Computed values

- RhCuAl4 (I422), (100) surface, 5.9 Å film: DFT-PBEsol WF 4.2 eV